Calculated properties

crystal & symmetry & case & method & remark & result \\
\hline
Zr4CN2O & Cmmm & - & SevenNet-0 (machine-learned potential) & - & formation energy from the elements -1.72 eV/atom \\
CeRuSi$_3$ & No. 107 & palladium on the ruthenium site, on 1 of 5 sublattice sites & HSE06 hybrid DFT & doubtful: it includes the strain energy of another functional's geometry & substitution energy E$_{sub}$ 0.48 eV \\
NbNiGe & No. 62 & - & HSE06 hybrid DFT & - & theoretical energy gap 0.00 eV \\
AcScO$_3$ & No. 167 & neutral vacant oxygen site, calculated in a cell of 40 atoms & HSE06 hybrid DFT & - & theoretical width of the largest electronic gap close to E$_F$ 3.158 eV; theoretical ε(lowest unoccupied) − ε(highest occupied) 2.102 eV \\
AlB2-type chromium diboride & - & aluminum on the chromium site, 12.5% Al doping & r2SCAN meta-GGA & - & a-axis length 2.974 Å; lattice constant c 3.083 Å; ⟨d⟩ from the doped site to its 12 NNs 2.313 Å; change in average atomic volume 0.470 % \\
ZrAuIn & No. 216 & (110)-oriented surface, 15.9 Å thin film & DFT (PBEsol) & - & E$_{surf}$ 1.82 J/m^2 \\
HfCu$_4$Zn$_4$ & No. 139 & - & r2SCAN+rVV10+SOC & doubtful: it includes the strain energy of another functional's geometry & formation energy from the elements -0.08 eV/atom \\
TiV$_2$Ru & No. 216 & - & vdW-DF-cx & doubtful: it includes the strain energy of another functional's geometry & formation energy from the elements -0.28 eV/atom \\
TaRuCo$_2$ & No. 139 & - & MACE-MPA-0 (machine-learned potential) & without LO-TO splitting & maximum zone-center phonon frequency (no LO-TO splitting) 189 cm^-1 \\
Sc3Ir2Ni & P4/mmm & - & PET-OMat-S (machine-learned potential) & - & elastic tensor component C$_{44}$ 67.23 GPa; Poisson's ratio ν$_H$ in the Hill approximation 0.303; speed of sound (longitudinal, polycrystalline) 4.758 km/s; polycrystalline transverse sound velocity 2.527 km/s; Debye temperature Θ$_D$ from the average sound velocity 329.9 K \\
AgCoF$_4$ & No. 65 & (010)-oriented surface, 14.5 Å thin film & r2SCAN+rVV10 & not the ground state; doubtful: it includes the strain energy of another functional's geometry & E$_{surf}$ 0.32 J/m^2 \\
FeSb2O6 & - & (100) film, about 9 Å thick, with S for the outermost O & HSE06 hybrid DFT & - & highest spin moment of any atom 3.590 μ_B \\
Hf$_2$Zr$_6$AsP$_7$ & No. 42 & near configuration & r2SCAN+rVV10 & doubtful: the reference from which the result counts may be unsound & energy of the pair relative to the two isolated defects -0.023 eV \\
double perovskite Sr$_2$InReO$_6$ & - & (010)-oriented surface, 11.5 Å thin film & HSE06 hybrid DFT & doubtful: two programs disagree under PBEsol & net magnetization 0.20 μB per atom \\
Zr6FeSi2 & P31m & neutral Si vacancy, 27-atom cell, from the pure elements & PET-OMat-S (machine-learned potential) & - & defect formation energy 3.30 eV \\
zirconium disilicide & No. 11 & - & AM05 & - & near-Fermi-level density of states (DOS, window half-width ≈ 0.4 eV) 0.266 states/eV per atom \\
Co$_2$NiTe$_6$ & No. 162 & two-dimensional structure, thickness of 2 layers & HSE06 hybrid DFT & - & near-Fermi-level density of states (DOS, window half-width ≈ 0.2 eV) 0.260 states/eV per atom \\
SrMg$_2$H$_6$ & No. 162 & gold on the magnesium site, on 1 of 6 sublattice sites & MVS & - & net magnetic moment of the simulation cell (spin only) 1 μ_B; highest spin moment of any atom 0.305 μ_B \\
Sr$_2$TiRuO$_6$ & No. 225 & vanadium on the ruthenium site, on 1 of 4 sublattice sites & DFT (PBEsol) & - & substitution energy E$_{sub}$ -4.96 eV \\
LaLu$_3$Al$_4$O$_{12}$ & No. 229 & - & DFT (PBEsol) & - & m$_h$* (harmonic average over directions) 0.763 m_e; largest normal-mode wavenumber at the simulation cell's Brillouin-zone center 819.7 cm^-1 \\
YLuO$_3$ & No. 62 & - & HSE06 hybrid DFT & - & median energy of optical transitions 10.54 eV \\
Ca$_7$Sn$_2$GeN$_2$ & No. 65 & neutral vacant calcium site (site 2 of 4), 24-atom supercell, elemental reference states & r2SCAN+SOC & doubtful: it includes the strain energy of another functional's geometry & defect formation energy 2.80 eV \\
Hf$_2$GaC & No. 166 & neutral vacant gallium site, calculated in a cell of 28 atoms & r2SCAN meta-GGA & - & near-Fermi-level density of states (DOS, window half-width ≈ 0.4 eV) 0.334 states/eV per atom \\
Ti$_5$MnRh$_4$ & No. 123 & - & PET-OMat-S (machine-learned potential) & - & formation energy from the elements -0.69 eV/atom \\